Computed values

[PBE] tetragonal Cd2STe [#123]: density of states within about 0.2 eV of the Fermi energy = 0.220 states/eV per atom, Fermi velocity averaged over the Fermi surface = 4.985 10⁵ m/s
[PBE] Cu6GaBi [P-6m2], +1% biaxial strain in the (0001) plane (remark: doubtful): strain energy = 0.500 meV per atom